Calculated properties

Task: estimate the r2SCAN+U result for orthorhombic perovskite UNaO₃.
Answer: n-type DOS effective mass 5.3 m_e, effective density of states in the conduction band at 300 K 3.1e+20 cm⁻³, energy of the next same-spin conduction band above the lowest conduction band 0.00 eV and separation of the two highest valence bands in the VBM spin channel 0.00 eV

Task: estimate the r2SCAN+rVV10 result for SnZnAg₂Te₄ in I4̄2m, No. 121.
Answer: distance between the nearest zinc and tellurium atoms 2.66 angstrom, distance between the nearest silver and tellurium atoms 2.75 angstrom and distance between the nearest tin and tellurium atoms 2.79 angstrom

Q: What does r2SCAN meta-GGA give for Sn₄Pt₄Y₃ in Immm, No. 71?
A: The ħω_p is 3.73 eV, the Fermi velocity vF (rms) is 5.50 ×10⁵ m/s, the bulk resistivity × electron mean free path is 20.5 ×10⁻¹⁶ Ω m², the min. plasma freq. is 2.46 eV, the maximum plasma frequency is 4.96 eV and the resistivity scaling figure of merit ρλ for the best axis is 12.0 ×10⁻¹⁶ Ω m².

Q: What does r2SCAN+rVV10 give for CrCuFrTe₃ in P2₁/m, No. 11?
A: The density of states at the Fermi level with spin-orbit coupling is 0.28 per eV per atom.

Task: estimate the r2SCAN meta-GGA result for Mg₃Ba in Fm3̄m, No. 225.
Answer: DOS at EF 0.62 per eV per atom

Task: estimate the r2SCAN meta-GGA result for Ru2AuGa3 in P4/mmm.
Answer: calculated band gap including spin-orbit coupling 0.00 eV

Task: estimate the r2SCAN+U result for WCe₆O₁₂ in R3̄, No. 148.
Answer: average QTAIM charge of Ce 2.19 e, average QTAIM charge of W 2.88 e and average QTAIM charge of O -1.33 e

Q: What does r2SCAN meta-GGA give for ZnC₄O₄·2H₂O in C2/c, No. 15?
A: The electron m* at 16° relative to the a–b plane normal is 6.5 m_e, the effective electron mass at 16° to the a direction is 8.7 m_e and the effective mass of electrons along the crystallographic b axis is 28 m_e.

Q: What does r2SCAN meta-GGA give for Pu₄YO₁₀ in I4/m, No. 87?
A: The Pu atomic magnetic moment μ(Pu) is 3.51 Bohr magnetons.

Q: What does r2SCAN meta-GGA give for Cr₅SiB₂ in I4/mcm, No. 140?
A: The calculated E_gap is 0.00 eV.

Q: What does r2SCAN meta-GGA give for Al₂Ga₆Sc in P2₁/c, No. 14?
A: The calculated E_gap is 0.00 eV.

Q: What does r2SCAN meta-GGA give for Zn₅Pt₂Sc₄ in P2/m, No. 10?
A: The second-order elastic constant C11 is 170 GPa, the second-order elastic constant C12 is 49.7 GPa, the second-order elastic constant C13 is 71.7 GPa, the second-order elastic constant C22 is 95.5 GPa, the second-order elastic constant C23 is 67.7 GPa and the second-order elastic constant C33 is 145 GPa.